Simulation summary

Q: What does r2SCAN give for a film, in (100) orientation, of K5Ba2Sb3 (film thickness ~9 Å, plane indexed on the ordered lattice) (remark: doubtful)?
A: The WF is 2.41 eV.

Q: What does LDA give for an ultrathin sheet of trigonal VTeSe in P3m1 (2-layer) (remark: doubtful)?
A: The WF is 5.29 eV.

Task: estimate the PBEsol result for a (11-20) slab of rhombohedral ZrNbC2 in R-3m (t_film = 6.4 Å).
Answer: WF 3.62 eV

Task: estimate the PBEsol result for a (010) slab of orthorhombic ordered Hf0.5Ti1.5N in Amm2 (t_film = 6.9 Å).
Answer: WF 3.65 eV

Task: estimate the rev-vdW-DF2 result for an ultrathin sheet of ordered ZrS0.5SeTe0.5 (remark: doubtful).
Answer: WF 5.07 eV

Task: estimate the AM05 result for a (010) slab of orthorhombic TiTaSi4 in Amm2 (t_film = 5.3 Å).
Answer: WF 4.36 eV

Task: estimate the PBEsol result for a (11-20) slab of trigonal CdMnTe2 in P-3m1 (t_film = 6.2 Å).
Answer: WF 4.80 eV

Q: What does PBEsol give for the (10-10) surface of AuZnGa in P-62m (6.3 Å film)?
A: The WF is 4.50 eV.

Q: What does PBEsol give for a (001) slab of monoclinic Ta2Nb2Mo2C3 in C2/m (t_film = 14.0 Å)?
A: The WF is 4.53 eV.

Q: What does LDA give for a (001) slab of orthorhombic Ca2CuO3 in Immm (t_film = 18.1 Å)?
A: The WF is 2.73 eV.

Q: What does PBE give for a (100) slab of orthorhombic TiMoSi2 in Pmn21 (t_film = 7.9 Å)?
A: The WF is 4.31 eV.

Task: estimate the r2SCAN result for a (100) slab of orthorhombic K2PbPCl in Cmmm (t_film = 13.1 Å).
Answer: WF 2.98 eV

Q: What does rev-vdW-DF2 give for an ultrathin sheet of monoclinic CdFeCl4 in C2/m (2-layer)?
A: The WF is 5.73 eV.

Task: estimate the r2SCAN result for a (110) slab of rock-salt ScS in Fm-3m (t_film = 3.6 Å).
Answer: WF 3.00 eV

Task: estimate the vdW-DF-cx result for an ultrathin sheet of orthorhombic PbSiCSn in Pmm2 (3-layer) (remark: doubtful).
Answer: WF 4.29 eV

Q: What does PBE give for a (0001) slab of hexagonal ordered Sn0.5Ge0.5 in P-6m2 (14.1 Å film with H-terminated surfaces)?
A: The WF is 4.28 eV.

Task: estimate the PBEsol result for a (100) slab of orthorhombic Nb3V in Pmma (t_film = 9.6 Å).
Answer: WF 3.71 eV

Task: estimate the optB86b-vdW result for a (11-20) slab of millerite (NiS) (t_film = 18.8 Å).
Answer: WF 5.38 eV

Task: estimate the r2SCAN result for a (010) slab of orthorhombic WMoO5 in Amm2 (t_film = 7.5 Å).
Answer: WF 4.17 eV

Q: What does r2SCAN give for a (111) slab of cubic Ta in Im-3m (t_film = 13.3 Å)?
A: The WF is 3.74 eV.
When it is measured, the work function is 4 eV (single crystal, (111) face, linear temperature fit extrapolated to 0 K, thermionic emission).

Q: What does PBE give for a (010) slab of monoclinic Ti2PtNiSi2 in P21/m (t_film = 5.6 Å)?
A: The WF is 4.41 eV.

Task: estimate the rev-vdW-DF2 result for an ultrathin sheet of tetragonal In2AsBi in P4mm (1-layer slab) (remark: doubtful).
Answer: WF 4.30 eV

Task: estimate the LDA result for a (100) slab of monoclinic Sc2InN3 in C2/m (t_film = 14.2 Å).
Answer: WF 4.38 eV

Q: What does PBEsol give for a (11-20) slab of hexagonal Cs2GeCS in P-6m2 (t_film = 7.1 Å) (remark: doubtful: the cells may differ in a second way, such as a distortion that only some of them made, so their differences needn't come from the stated change)?
A: The WF is 3.59 eV.

Q: What does LDA give for a (110) slab of orthorhombic PtAgCu2 in Pmm2 (t_film = 6.6 Å) (remark: doubtful)?
A: The WF is 5.26 eV.

Q: What does PBE give for a (11-20) slab of rhombohedral Hf2PtNiGe2 in R3m (t_film = 6.3 Å)?
A: The WF is 4.23 eV.

Q: What does PBEsol give for a (10-10) slab of trigonal Hf2TiC3 in P-3m1 (t_film = 8.3 Å)?
A: The WF is 3.68 eV.

Task: estimate the revPBE result for a (001) slab of rock-salt GeC in Fm-3m (t_film = 10.9 Å).
Answer: WF 4.31 eV

Task: estimate the r2SCAN result for a (110) slab of tetragonal TiHfCN in P4/mmm (t_film = 4.5 Å).
Answer: WF 2.63 eV

Task: estimate the LDA result for a (110) slab of cubic TaW3 in Fm-3m (t_film = 9.0 Å).
Answer: WF 4.96 eV

Q: What does PBEsol give for a (100) slab of orthorhombic CoAuSi2 in Pmn21 (t_film = 7.0 Å)?
A: The WF is 4.82 eV.

Task: estimate the PBEsol result for the (11-20) surface of TiTaC2 in R-3m (6.2 Å film).
Answer: WF 4.09 eV